Crystal & Symmetry & Method & Bulk modulus [GPa] \\
\hline
In2Te5 & I4/m & GGA-PBEsol & 21 \\